formula & symmetry & case & method & remark & result & lab value \\
\hline
K3SbO4 & P2/c & - & r²SCAN+rVV10 & - & density 3.96 g/cm^3; ΔE vs. competing phases 25 meV per atom; atomisation energy per atom 3.88 eV/atom & - \\
Sc4GeSe2 & Cmcm & - & DFT-r2SCAN & the magnetic order is undecided & largest atomic magnetic moment 0.09 μ_B; saturation magnetic polarisation J_s 0.04 T; absolute spin polarisation at the Fermi level 10 %; energy of the lowest non-ferromagnetic order relative to the ferromagnetic state 1 meV per magnetic atom & - \\
NiIn4Sn4 & Cmmm & - & r²SCAN+rVV10, with independent particles & - & k_film(365 nm) 3.87; 365 nm refractive index (RI) of the film 1.16 & - \\
hexagonal dinickel silicide (10-12) & - & nonmagnetic calculation & DFT-r2SCAN & - & workfunction 4.97 eV & Ni2Si (Pnma): work function 4.9 eV \\
Ti3Sn2O10 & Cmm2 & - & r²SCAN+rVV10 & - & electron density-of-states effective mass 1.18 m_e; hole density-of-states effective mass 1.80 m_e; smallest splitting between the lowest and next conduction bands near the conduction band minimum 0.20 eV; smallest principal value of the conduction-band effective mass tensor 0.88 m_e; heaviest principal electron mass 2.48 m_e; energy separation between the CBM and the opposite-spin conduction band edge 0.00 eV & - \\
SrCuBi & P63/mmc & - & r²SCAN+rVV10 & - & density 7.34 g/cm^3; ΔE vs. competing phases 40 meV per atom; atomisation energy per atom 3.51 eV/atom; N(E_F) 0.01 per eV per atom & - \\
orthorhombic MgSiN2 & Pna21 & - & phonons at Γ and the response to a field (r²SCAN) & - & AMSET input static dielectric constant ε_0 8.3; effective energy of the polar optical phonons 101 meV & - \\
NdHBr2 & P63/mmc & - & the Bethe-Salpeter equation (on r²SCAN's bands) & - & BSE-calculated electron–hole binding energy of the lowest-lying spin-singlet exciton 0.579 eV; ΔE_ST 168.7 meV; oscillator strength of the first bright exciton along its strongest polarization direction 9.3 per nm³; total oscillator strength f_tot of the first bright exciton 6.19 per nm³; offset above S_1 of the lowest singlet exciton that is not optically dark 16 meV; energy of the first bright exciton relative to the lowest singlet exciton 16 meV & - \\
YAl2Ge2 (0001) & P-3m1 & - & DFT-r2SCAN & - & γ_surf 0.81 J m⁻² & - \\
Zr2GeTe & P63/mmc & - & DFT-r2SCAN & - & theoretical VBM–CBM gap 0.00 eV & - \\
PrPtSn & P-62m & - & DFT-r2SCAN & - & atomic volume 23.4 Å³/atom & - \\
cubic BTO (110) & Pm-3m & - & DFT-r2SCAN & - & γ_surf 1.17 J m⁻² & - \\
Pr3Ni4Ga2 & C2/m & - & Meep, on r²SCAN & - & contrast for dense lines and spaces on the mask 94.1 %; mask-induced best-focus difference between two pitches 9.5 nm & - \\
ScZr4N5 & I4/m & - & DFT-r2SCAN & - & elastic shear modulus 167 GPa; tensile modulus 411 GPa & - \\
MAB phase manganese aluminum boride (111) & - & - & DFT-r2SCAN & - & workfunction 4.77 eV & - \\
Sn5Te6 & R-3m & - & optB86b-vdW & - & density 6.41 g/cm^3; ΔE vs. competing phases 14 meV per atom; N(E_F) 0.57 per eV per atom & - \\
Sc3Ga3Al & Cmcm & - & DFT-r2SCAN & - & elastic shear modulus 58 GPa; tensile modulus 143 GPa & - \\
NbPt2 & Immm & (001) surface & DFT-r2SCAN & - & workfunction 5.22 eV & - \\
chalcopyrite BeGeAs2 & - & - & DFT-r2SCAN & - & enthalpy of formation -0.24 eV/atom & - \\
MgBe2Se3 & Cc & - & DFT-HSE06 & - & BTE-calculated a-axis lattice thermal conductivity κ_L at room temperature at the HSE06 level 20.29 W/(m·K); κ_L along b at room temperature (BTE, HSE06) 19.39 W/(m·K); BTE-predicted c-direction phonon thermal conductivity κ_ph at room temperature in HSE06 19.40 W/(m·K); phonon mean-free-path at a normalised accumulated thermal conductivity of 0.5 at room temperature (Peierls–Boltzmann equation, HSE06) 161.9 nm; Tr(κ_L)/3 of the isotope-pure crystal at room temperature from the phonon Boltzmann equation with HSE06 21.87 W/(m·K); proportion of heat-carrying phonon scattering due to 4-phonon interactions at room temperature (Peierls-Boltzmann equation, HSE06 hybrid functional) 7.0 % & - \\
Zn3Al2Te6 & C2 & temperature: 300 & r²SCAN+rVV10 & - & c-axis lattice thermal conductivity at room temperature from the Boltzmann transport equation with r2SCAN 5.87 W/(m·K) & - \\
orthorhombic calcium zirconate & Pnma & - & DFT-r2SCAN & - & r2SCAN-BTE κ_l ∥ a at room temperature 3.96 W/(m·K); κ_ph(300 K) parallel to b from the Peierls–Boltzmann equation at the r²SCAN level 4.65 W/(m·K); c-axis lattice thermal conductivity at room temperature from the Boltzmann transport equation with r2SCAN 4.43 W/(m·K); thermal-conductivity-weighted median phonon mean free path at room temperature from r2SCAN BTE calculations 24.0 nm; isotropic average of the lattice thermal conductivity tensor at room temperature without isotopic disorder (phonon Boltzmann equation, r2SCAN meta-GGA) 4.38 W/(m·K); relative weight of four-phonon processes in the scattering of heat-conducting phonons at room temperature (r2SCAN Boltzmann transport) 14.7 % & thermal conductivity 4.6 W/(m K) (commercial dielectric ceramic grade) \\
NbV3O8 & Cm & - & Boltzmann equation in r²SCAN+U & without scattering by spins & r2SCAN+U Boltzmann-transport phonon thermal conductivity anisotropy factor (highest/lowest direction) at room temperature 1.64; smallest principal value of the lattice thermal conductivity tensor at room temperature from the Boltzmann transport equation with r²SCAN+U 5.24 W/(m·K); κ_l,avg (300 K, phonon BTE, r2SCAN+U) 6.49 W/(m·K); average κ_lat (r2SCAN+U, 300 K, grain size 20 nm) 2.87 W/(m·K) & - \\
SnSi2S6 & C2/c & - & r²SCAN+rVV10 & - & density 2.92 g/cm^3; ΔE vs. competing phases 68 meV per atom; atomisation energy per atom 4.11 eV/atom & - \\
MgAl2GeN4 & I-42m & - & DD-RSH-CAM with spin-orbit coupling & - & theoretical energy by which the lowest direct gap exceeds the band gap with the DD-RSH-CAM functional 0.00 eV & - \\
Ag2Ga2Te3S & C2 & (110) surface & r²SCAN+rVV10 & - & γ_surf 0.42 J m⁻² & - \\
telluropalladinite (Pd9Te4) & - & (10-1) surface plane & DFT-r2SCAN & - & workfunction 4.78 eV & - \\
pseudobrookite cobalt dititanate & - & - & r²SCAN+U with independent particles and r²SCAN+U's gap, at long wavelengths & - & independent-particle birefringence Δn in the long-wavelength limit 0.130; static refractive index in the independent-particle approximation 2.31 & - \\
MgO & Fm-3m & - & Boltzmann equation in the hybrid HSE06 & - & relative coherence contribution to the lattice thermal conductivity at room temperature (BTE, HSE06) 0.00 %; κ_L anisotropy (max/min) at room temperature from the HSE06 phonon BTE 1.00; lowest principal lattice thermal conductivity (LTC) at room temperature from an HSE06 phonon BTE calculation 54.27 W/(m·K); average phonon linewidth-to-frequency ratio at room temperature from the Boltzmann transport equation with HSE06 0.80 %; κ_l,avg (HSE06, T = 300 K) 54.3 W/(m·K) & thermal conductivity 42 W/(m K) (ceramic, 293 K, commercial material) \\
InV2O5 & Cmcm & - & DFT-r2SCAN & - & density 5.10 g/cm^3; ΔE vs. competing phases 59 meV per atom; atomisation energy per atom 5.60 eV/atom; N(E_F) 0.20 per eV per atom & - \\
ordered ZnSe0.8S0.2 & R3m & - & derived from AMSET without the carriers' screening of phonons (r²SCAN's bands fitted to HSE06's, with spin-orbit coupling), and from the phonons' Boltzmann equation (r²SCAN+rVV10) & - & maximum p-type thermoelectric figure of merit at 600 K (κ_L scaled from 300 K) 0.052 & - \\
ordered chalcopyrite zinc tin phosphide & - & - & r²SCAN's bands and phonons, by Fröhlich's formula & - & Fröhlich polaron coupling constant for the carrier type with stronger coupling, using phonons from r2SCAN 0.2 & - \\